Calculated properties

TaNbSe$_8$(110) [P422], thickness t = 12.5 Å / PBEsol / surface energy γ 0.2 J m-2
RhGe, (100) film, about 9 Å thick, with Si for the outermost Ge / PBEsol / work function φ 5.0 eV
Al7InP4As2Sb2 [Cm] / r²SCAN / average electron effective mass 0.35 m_0
Al$_3$NP$_2$ [C222] / PBEsol / unit cell dimension a 5.091 Å / b 15.20 Å / cell parameter along the c axis 5.099 Å
Na$_2$TaNbS$_6$ [R3] / optB88-vdW (remark: doubtful) / average electron effective mass 0.47 m_0
SnGeO$_4$, thin (100)-oriented layer, t$_{film}$ ≈ 10 Å, surface ∥ parent {110}_tet, S replacing the outermost O / PBEsol / mean NN distance 1.989 Å / separation of the outermost nuclei along the surface normal 10.47 Å / nearest-neighbour distance from a substitution site to the rest of the slab 2.417 Å
CuPt-ordered Ga$_2$PAs / LDA (remark: doubtful: it includes the strain energy of another functional's geometry) / E$_f$ -0.3 eV/atom
hexagonal zinc telluride(10$\bar{1}$0) [P6$_3$mc], thickness t = 15.1 Å / WC / VBM depth below vacuum 5.2 eV [lab value: ZnTe (F-43m): ionisation energy = 5.79 eV]
CsCl-type iron monoaluminide / LDA (VWN) / total magnetic moment per atom 0.3 μB/atom
TaNbO$_3$ [Cm], neutral oxygen self-interstitial (O$_{\mathrm{i}}$), 30-atom host supercell / PBEsol / N(E) within ~0.4 eV of E$_F$ 0.254 states/eV per atom
Bi$_4$SeS$_3$I$_4$ [Pm] / PBEsol / volume 30 Å³ per atom
Zn$_8$S$_6$SeTe [Cm] / SevenNet-l3i5+D3(BJ) (machine-learned potential) / E$_f$ -0.8 eV/atom